Compound  Case  Method  Remark  Result
interstitial H near the interface of HfSiO4 on Si(001)  6.8 Å into the amorphous HfSiO4 from interface 1, the upper (001) face of Si against HfSiO4, bonded to 1 O at charge +1, bonded to 1 Hf at charge -1, Fermi level at the VBM of Si, against H2 molecules  HISS  one site in one model; not checked against measurements  E_f (q = +1) -0.47 eV; E_f (q = -1) 1.69 eV
Hf(CH3)(NH2)Cp2 adsorbed on Hf/N-terminated HfN(100)  -  r²SCAN+rVV10//rev-vdW-DF2  the same calculation in rev-vdW-DF2 missed its lab check  formation energy referenced to solid Hf and gas-phase CH4, NH3 and H2 8.31 eV
S replacing O near the interface of amorphous HfO2 on a single MoS2 layer  0.9 Å into the amorphous HfO2 from interface 2, at a site bonded to 3 Hf, Fermi level at the VBM of monolayer MoS2, against orthorhombic S8 and O2 molecules  HISS  one site in one model; includes a wider rearrangement of the stack; not converged with the cell's size; not checked against measurements  E_f (q = +4) -2.36 eV; E_f (q = +3) -0.81 eV
a Ge vacancy near the interface of Al2O3 on Ge(001)  7.6 Å into the Ge from interface 1, the upper (001) face of Ge against Al2O3, at a site bonded to 4 Ge, Fermi level at the VBM of Ge, against Ge  HSE06  one site in one model; includes a wider rearrangement of the stack; a nearby site is lower; a lower state of another sort isn't counted; not checked against measurements  E_f (q = -4) 4.43 eV
SiH3SiH2 adsorbed on Ru(10-15) precovered with 8.9 O per nm²  1.35 nm² cell  optB88-vdW//rev-vdW-DF2  the same calculation in rev-vdW-DF2 missed its lab check on clean surfaces; the layer rearranges into a higher form than its reference, and a lower one may exist; an adsorbate has partly split; an adsorbed state may be short-lived; the search may have missed a lower arrangement of the layer  formation energy referenced to gas-phase SiH4 and H2 -1.81 eV; change in adsorbate binding energy from the clean surface (positive = weakened, negative = strengthened) 1.92 eV
vacant Ga site near the interface of pseudomorphic Al0.25Ga0.75N on GaN(0001)  1.6 Å into the GaN from interface 2, the N face, (000-1), of GaN against Al0.25Ga0.75N, at a site bonded to 4 N, Fermi level at the VBM of GaN, against α-Ga  HSE06  one site in one model; the defect moves or rebonds away from this site; a hybrid's energy for a metal is a doubtful reference; not checked against measurements  E_f (q = +4) 5.24 eV; E_f (q = +3) 5.28 eV; E_f (q = +2) 6.29 eV
COOH adsorbed on Si-terminated ZrSi2(021) (axes c < a < b)  -  r²SCAN+rVV10//rev-vdW-DF2  the same calculation in rev-vdW-DF2 missed its lab check  formation energy (gas-phase references: H2O, CH4, H2) 1.06 eV
V_O in amorphous In-Sn-Zn-O (In:Sn:Zn = 3:1:2 at. ratio)  mean over sites, Fermi level at the conduction band minimum, against ½O2  HSE06 (relaxed in HSE06)  a learned potential made the glass; not checked against measurements  E_f (q = +2) 2.22 eV
Ni(CH3C(CH2)CH3)Cl adsorbed on Al-terminated NiAl(100)  -  r²SCAN+rVV10//rev-vdW-DF2  the same calculation in rev-vdW-DF2 missed its lab check; a bond is so stretched that an adsorbate may be little more than its pieces  formation energy referenced to solid Ni and gas-phase CH4, HCl and H2 -0.07 eV
Al(CH3)2 adsorbed on the mixed aluminum/cobalt-terminated (110) face of CoAl already covered with 6.6 chlorine atoms per square nanometer  0.91 nm² cell  RPBE//rev-vdW-DF2  the same calculation in rev-vdW-DF2 missed its lab check on clean surfaces  E_f [reference phases: Al(s), CH4(g), H2(g)] 0.59 eV
H interstitial near the interface between HfO2 and In-terminated InP(001)  1.3 Å into the InP from interface 2, the lower cation-terminated (001) face of InP against HfO2, bonded to 1 O at charge +1, bonded to 1 Hf + 1 In at charge -1, Fermi level at the VBM of InP, against H2 molecules  HISS  one site in one model; not checked against measurements  E_f (q = 0) 1.80 eV
interstitial H in amorphous In-Si-Zn oxide (In:Si:Zn = 3:1:2)  mean over sites, Fermi level at the conduction band minimum, against ½H2  HSE06 (relaxed in HSE06)  a learned potential made the glass; not checked against measurements  E_f (q = +1) -0.63 eV; ΔE_f for q = -1, considering only hydridic H for q = -1 0.91 eV
atomic C adsorbed on δ-Ni2Si(100) (indexed with b < a < c, Ni termination) pre-dosed to 13.4 Si per nm²  1.05 nm² cell  r²SCAN+rVV10//rev-vdW-DF2  the same calculation in rev-vdW-DF2 missed its lab check on clean surfaces  formation energy referenced to gas-phase CH4 and H2 1.91 eV; change in adsorbate binding energy from the clean surface (positive = weakened, negative = strengthened) -0.64 eV
vacant Si site near the boundary between HfO2 and a Si(001) substrate  3.0 Å into the Si from interface 2, the lower (001) face of Si against HfO2, at a site bonded to 4 Si, Fermi level at the VBM of Si, against Si  HISS  one site in one model; a nearby site is lower; a lower state of another sort isn't counted; not converged with the cell's size; not checked against measurements  E_f (q = +1) 3.59 eV
interstitial O in amorphous In-Zn oxide (In:Zn = 1:3)  at a site where it rests at charge 0 as a peroxide ion, with O bonded to Zn at 2.01 Å, Zn at 2.09 Å, In at 2.21 Å, and O bonded to Zn at 1.97 Å, In at 2.15 Å, Fermi level at the conduction band minimum, against ½O2  HSE06 (relaxed in HSE06)  a learned potential made the glass; not checked against measurements, and a related check on crystals missed; one site in one model  E_f (q = 0) 0.72 eV; E_f (q = -1) 0.74 eV; E_f (q = -2) -0.22 eV
BH2* on N(CH3)2-precovered Mo(110), 4.5 N(CH3)2 nm⁻²  1.12 nm² cell  rev-vdW-DF2  this method missed its lab check on clean surfaces; the layer rearranges into a higher form than its reference, and a lower one may exist  formation energy referenced to gas-phase BH3 and H2 -1.87 eV; change in adsorbate binding energy from the clean surface (positive = weakened, negative = strengthened) 0.59 eV
HCOO adsorbate on Ir(111) precovered with acetylacetonate (acac) at an areal density of 1.9 nm⁻²  1.61 nm² cell, acac: acetylacetonate  RPBE//rev-vdW-DF2  the same calculation in rev-vdW-DF2 missed its lab check on clean surfaces  formation energy (gas-phase references: H2O, CH4, H2) 2.10 eV
N_O near the a-SiO2/a-InGaZnO4 interface  1.3 Å into the amorphous InGaZnO4 from interface 1, at a site bonded to 1 Ga + 2 In, Fermi level at the VBM of amorphous InGaZnO4, against N2 molecules and O2 molecules  HISS  one site in one model; not converged with the cell's size; not checked against measurements  E_f (q = +1) 3.20 eV
SiH2I adsorbed on (100)-oriented CoSi with Co/Si termination after predeposition of 13.7 Si atoms/nm²  1.17 nm² cell  optB88-vdW//rev-vdW-DF2  the same calculation in rev-vdW-DF2 missed its lab check on clean surfaces  formation energy (gas-phase references: SiH4, HI, H2) -1.72 eV; change in adsorbate binding energy from the clean surface (positive = weakened, negative = strengthened) 0.82 eV
atomic Al adsorbed on Al-terminated D023-ZrAl3(110)  -  rev-vdW-DF2  this method missed its lab check  ΔE_form vs. Al(s) 0.01 eV
cyclo-CH(SiCl)CHCHCHCH/Ti5Si3(0001) (Si/Ti termination)  -  rev-vdW-DF2  this method missed its lab check; the program warned about an electronic state; some starts fell apart, so it may be short-lived  formation energy ΔE_f with respect to gaseous HCl, SiH4, CH4 and H2 2.86 eV
oxygen interstitial (O_i) in amorphous Ga-Zn oxide with Ga:Zn = 1:2  at a site where it rests at charge 0 as a peroxide ion, with O bonded to Zn at 1.96 Å, Ga at 1.98 Å, and O bonded to Ga at 1.89 Å, Zn at 2.08 Å, Fermi level at the conduction band minimum, against ½O2  HISS  a learned potential made the glass; not checked against measurements, and a related check on crystals missed; a single hole may be bound too weakly; one site in one model  E_f (q = -1) -0.65 eV
molecular O2 trapped interstitially in an amorphous In/Ga/Zn oxide, In:Ga:Zn = 1:4:1  mean over sites beside voids, Fermi level at the conduction band minimum, against O2 gas  HSE06 (relaxed in HSE06)  a learned potential made the glass; not checked against measurements, and a related check on crystals missed; without dispersion  E_f (q = 0) 1.22 eV; E_f (q = -1) 0.36 eV; E_f (q = -2) -0.38 eV
near-interfacial O_i defect in the SiO2-on-4H-SiC(1-100) structure  0.1 Å into the amorphous SiO2 from interface 2, bonded to 3 Si at charge +2, bonded to 2 Si at charge -2, Fermi level at the VBM of 4H-SiC, against O2 molecules  HSE06  one site in one model; its rebonding leaves an atom further out short of a bond; not checked against measurements  E_f (q = -1) 2.11 eV
Zn on Hf's site near the interface of amorphous HfO2 on amorphous InGaZn4O7  5.9 Å into the amorphous HfO2 from interface 1, at a site bonded to 6 O, Fermi level at the VBM of amorphous InGaZn4O7, against hcp Zn and hcp Hf  HISS  one site in one model; includes a wider rearrangement of the stack; not converged with the cell's size; a hybrid's energy for a metal is a doubtful reference; not checked against measurements  E_f (q = 0) 10.07 eV
a W vacancy near the interface of amorphous HfO2 on monolayer WSe2  3.2 Å into the monolayer WSe2 from interface 1, at a site bonded to 6 Se, Fermi level at the VBM of monolayer WSe2, against bcc W  HISS  one site in one model; the carrier is trapped on other atoms nearby; not converged with the cell's size; a broken-symmetry spin state; a hybrid's energy for a metal is a doubtful reference; not checked against measurements  E_f (q = -4) 9.02 eV
Cu(P(CH3)3)Cp adsorbed on Al-terminated θ-CuAl2(001) precovered with 21.9 Cu per nm²  1.83 nm² cell  RPBE//rev-vdW-DF2  the same calculation in rev-vdW-DF2 missed its lab check on clean surfaces; the layer has a lower arrangement that the search missed; the layer is metastable  formation energy (against Cu(P(CH3)3)Cp(g)) -0.81 eV; change in adsorbate binding energy from the clean surface (positive = weakened, negative = strengthened) -0.34 eV
interstitial H near the SiO2/Si0.75Ge0.25(110) interface, with the Si0.75Ge0.25 strained to Si  0.2 Å into the Si0.75Ge0.25 from interface 1, bonded to 1 Si at charge +1, bonded to 1 Si at charge -1, Fermi level at the VBM of Si0.75Ge0.25, against H2 molecules  r²SCAN  one site in one model; not checked against measurements  E_f (q = +1) 0.68 eV
CH2CH2OH adsorbed on Rh(111) precovered with 1.9 (EtCp) per nm²  1.57 nm² cell  r²SCAN+rVV10//rev-vdW-DF2  the same calculation in rev-vdW-DF2 missed its lab check on clean surfaces; the slab's lower magnetic state isn't used  formation energy (gas-phase references: CH4, H2O, H2) 1.65 eV
CH2CHCC on the mixed aluminum/ruthenium-terminated RuAl (110) surface  -  RPBE//rev-vdW-DF2  the same calculation in rev-vdW-DF2 missed its lab check  formation energy referenced to gas-phase CH4 and H2 5.58 eV
O at an interstitial site in amorphous In-Ga-Zn oxide (In:Ga:Zn = 1:2:1 at. ratio)  mean over sites, Fermi level at the conduction band minimum, against ½O2  DD-PBE0  a learned potential made the glass; not checked against measurements, and a related check on crystals missed  E_f (q = -2) -2.32 eV
one added water molecule (whole or as two hydroxyls) in amorphous In-Zn oxide (In:Zn = 2:1)  at a site beside a void where it rests at charge 0 as two hydroxyls, with O bonded to In at 2.26 Å, In at 2.27 Å, In at 2.31 Å, and O bonded to Zn at 1.99 Å, In at 2.18 Å, Zn at 2.25 Å, Fermi level at the conduction band minimum, against water vapour  HSE06 (relaxed in HSE06)  a learned potential made the glass; not checked against measurements, and a related check on crystals missed; without dispersion; one site in one model; the glass itself moved as HSE06 relaxed it  E_f (q = 0) -1.53 eV